Calculated properties

compound & space group & case & functional & result \\
\hline
(10-11) rhombohedral Bi surface & #166 & 7.4 Å film & PBEsol & mean distance to the nearest neighbour 3.082 Å; distance between the film's outermost nuclei 5.418 Å; shortest distance between two atoms 3.082 Å \\
(110) cubic SrBa3 surface & #225 & 3.4 Å film & PBEsol & mean distance to the nearest neighbour 4.173 Å; distance between the film's outermost nuclei 0.000 Å; shortest distance between two atoms 4.165 Å \\
In4GaSb5 & R3m & (11-20) surface, 4.6 Å film & PBEsol & mean distance to the nearest neighbour 2.732 Å; distance between the film's outermost nuclei 3.010 Å; shortest distance between two atoms 2.605 Å \\
(100) orthorhombic HfO2 surface & #29 & 5.2 Å film & r2SCAN & mean distance to the nearest neighbour 1.987 Å; distance between the film's outermost nuclei 4.479 Å; shortest distance between two atoms 1.980 Å \\
monoclinic Sn2HfS5Se & #8 & ultrathin sheet, 1 layer & PBE+D3(BJ) & mean distance to the nearest neighbour 2.569 Å; height between the outermost atoms 3.115 Å; lattice constant a 3.672 Å; lattice constant b 19.15 Å \\
Ga4AlP5 & Imm2 & (010) surface, 9.7 Å film & PBE & mean distance to the nearest neighbour 2.363 Å; distance between the film's outermost nuclei 8.200 Å; shortest distance between two atoms 2.342 Å \\
(010) monoclinic Cu3Pt surface & #12 & 5.4 Å film & PBEsol & mean distance to the nearest neighbour 2.482 Å; distance between the film's outermost nuclei 3.939 Å; shortest distance between two atoms 2.467 Å \\
TiTaSi2 & - & (010)-cut slab, about 10 Å thick (on the ordered crystal's own axes), with Hf for the outermost Ta & PBEsol & mean distance to the nearest neighbour 2.475 Å; height between the outermost atoms 9.180 Å; distance from a replaced site to the nearest atom of the rest of the film 2.550 Å \\
monoclinic Sn3TiS7Se & #8 & ultrathin sheet, 2 layers & r2SCAN+D3(BJ) & mean distance to the nearest neighbour 2.500 Å; height between the outermost atoms 8.996 Å; mean spacing of the layers 5.963 Å \\
(010) orthorhombic W2Si3Ge surface & #38 & 9.1 Å film & r2SCAN & mean distance to the nearest neighbour 2.521 Å; distance between the film's outermost nuclei 7.405 Å; shortest distance between two atoms 2.466 Å \\
LuAuSn & F-43m & (110) surface, 7.1 Å film & PBE & mean distance to the nearest neighbour 2.870 Å; distance between the film's outermost nuclei 5.204 Å; shortest distance between two atoms 2.818 Å \\
PtPd & - & (101)-cut slab, about 11 Å thick ({111} on the underlying cubic axes), with Rh for the outermost Pd & PBE & mean distance to the nearest neighbour 2.750 Å; height between the outermost atoms 9.105 Å; distance from a replaced site to the nearest atom of the rest of the film 2.725 Å \\